{"compound": "Ba5ZrN4F2", "space_group": "Amm2, no. 38", "method": "DFT (r2SCAN)", "Ba 5p electron count per atom (filled states)": 5.9, "Ba 5p-band center vs. VBM (occupied states) [eV]": -12.76, "Zr 4d electron count per atom (filled states)": 2.5, "Zr 4d-band center vs. VBM (occupied states) [eV]": -1.78, "N 2p electron count per atom (filled states)": 4.5, "N 2p-band center vs. VBM (occupied states) [eV]": -1.17}
{"compound": "CsAuBr6", "space_group": "P-1, no. 2", "method": "r²SCAN+rVV10", "second-order elastic constant C44 [GPa]": 8.5, "second-order elastic constant C55 [GPa]": 9.6, "second-order elastic constant C66 [GPa]": 7.0, "second-order elastic constant C14 [GPa]": 2.6, "second-order elastic constant C15 [GPa]": -0.5, "second-order elastic constant C16 [GPa]": -0.2}
{"compound": "CaMgSnF6", "space_group": "P312, no. 149", "method": "DFT (r2SCAN)", "average net Bader charge per Ca atom [e]": 1.67, "average net Bader charge per Mg atom [e]": 1.79, "average net Bader charge per Sn atom [e]": 1.69, "average net Bader charge per F atom [e]": -0.86}
{"compound": "YbPdGa", "space_group": "Pnma, no. 62", "method": "DFT (r2SCAN)", "main component V_zz of the EFG tensor at Pd [×10²¹ V/m²]": 8.86, "electric field gradient asymmetry η at the palladium nucleus": 0.08, "magnitude of e²qQ/h at the Pd site [MHz]": 141, "maximum palladium nuclear quadrupole resonance (NQR) frequency [MHz]": 42.4, "main component V_zz of the EFG tensor at Ga [×10²¹ V/m²]": 5.08, "electric field gradient asymmetry η at the gallium nucleus": 0.57}
{"compound": "C20H12Cd3N2O12", "space_group": "P-1, no. 2", "method": "r²SCAN+rVV10", "Pugh's ductility index (B/G)": 2.39, "v_l [km s⁻¹]": 4.57, "transverse acoustic velocity [km s⁻¹]": 2.37, "mean sound speed [km s⁻¹]": 2.65, "characteristic Debye temperature Θ [K]": 371, "minimum lattice contribution to the thermal conductivity [W/m·K]": 1.1}
{"compound": "Ba3Pd2Cu2", "space_group": "C2/m", "method": "DFT (r2SCAN)", "average volume per atom [Å^3/atom]": 28.3}
{"compound": "RbOsOCl4", "space_group": "C2/m, no. 12", "method": "r²SCAN+rVV10", "electron effective mass m_e* at 4° to [10−1] [m₀]": 3.9, "electron effective mass m_e* at 23° to [101] [m₀]": 8.2, "effective mass of electrons along the crystallographic b axis [m₀]": 28}
{"compound": "HfCo4In", "space_group": "F-43m", "method": "DFT (r2SCAN)", "spectral reflectance R(λ) at 450 nm [%]": 55, "spectral reflectance R(λ) at 550 nm [%]": 59, "spectral reflectance R(λ) at 633 nm [%]": 62, "spectral reflectance R(λ) at 650 nm [%]": 61}